DFT results

According to PBEsol, ordered SrHf0.5Ti0.5O3 (space group #25) ((010)-plane biaxial strain: +1.5%) has an energy relative to the unstrained structure of 4.952 meV per atom and a mean biaxial stress (tension positive) of 4.178 GPa. According to LDA, ordered MoS1.5Se0.5 (space group #156) (uniaxial [11-20] strain of +1%) has an energy relative to the unstrained structure of 1.041 meV per atom and an applied uniaxial stress (σ > 0 for tension) of 2.103 GPa. According to PET-OMAD-S (machine-learned potential), ordered Ba0.5Sr0.5TiO3 (space group #99) ((110)-plane biaxial strain: +1%) has an energy relative to the unstrained structure of 1.993 meV per atom and a mean biaxial stress (tension positive) of 2.584 GPa. According to Stillinger-Weber (force field), Zn2SeTe (space group R3m) (+2% uniaxial strain along [0001], other dimensions held) has an energy relative to the unstrained structure of 3.741 meV per atom and an applied uniaxial stress (σ > 0 for tension) of 2.312 GPa. At the PET-MAD-S 1.6 (machine-learned potential) level, Ti6IrAu (space group #200) (uniaxial [001] strain of +3%) shows an energy relative to the unstrained structure of 7.043 meV per atom and an applied uniaxial stress (σ > 0 for tension) of 4.687 GPa. At the PBE level, ordered HgS0.75Te0.25 (space group #121) ((001)-plane biaxial strain: +1.2%) shows an energy relative to the unstrained structure of 0.963 meV per atom and a mean biaxial stress (tension positive) of 0.415 GPa. At the MACE-MPA-0 (machine-learned potential) level, CrCuSeTe (space group #156) (uniaxial [0001] strain of -1.6%) shows an energy relative to the unstrained structure of 0.815 meV per atom and an applied uniaxial stress (σ > 0 for tension) of -0.826 GPa. At the MACE-MPA-0 (machine-learned potential) level, GaB12C2 (space group #166) (uniaxial [0001] strain of -2.4%) shows an energy relative to the unstrained structure of 6.247 meV per atom and an applied uniaxial stress (σ > 0 for tension) of -10.92 GPa. According to PET-OMat-S (machine-learned potential), KYS2 (space group #166) (+3% (0001) biaxial strain, out-of-plane dimension fixed) has an energy relative to the unstrained structure of 15.91 meV per atom and a mean biaxial stress (tension positive) of 3.063 GPa. According to SevenNet-l3i5 (machine-learned potential), Pd3HgCd3Sn (space group #6) ((100)-plane biaxial strain: -2%) has an energy relative to the unstrained structure of 5.093 meV per atom and a mean biaxial stress (tension positive) of -2.189 GPa. According to PBEsol, Ge3Sb2S3Te3 (space group #8) ((100)-plane biaxial strain: +1.5%) has an energy relative to the unstrained structure of 2.419 meV per atom and a mean biaxial stress (tension positive) of 1.068 GPa. According to PBE+D3(BJ), LiF2H (space group #166) ((0001)-plane biaxial strain: -1%) has an energy relative to the unstrained structure of 0.488 meV per atom and a mean biaxial stress (tension positive) of -0.910 GPa. According to PET-OMat-S (machine-learned potential), Pb4SnS2Te3 (space group C2/m) (+1% biaxial strain in the (001) plane) has an energy relative to the unstrained structure of 1.513 meV per atom and a mean biaxial stress (tension positive) of 0.760 GPa. At the EAM (force field) level, Ti2PdAu (space group #25) (uniaxial [001] strain of +0.75%) shows an energy relative to the unstrained structure of 0.247 meV per atom and an applied uniaxial stress (σ > 0 for tension) of 0.632 GPa. According to PET-OMAD-S (machine-learned potential), Li4NbO4 (space group #87) ((001)-plane biaxial strain: +1.5%) has an energy relative to the unstrained structure of 2.494 meV per atom and a mean biaxial stress (tension positive) of 2.382 GPa. According to GFN1-xTB (tight binding), ordered Sn0.5Ge0.5 (space group #156) ((0001)-plane biaxial strain: +1.2%) has an energy relative to the unstrained structure of 2.472 meV per atom and a mean biaxial stress (tension positive) of 1.013 GPa.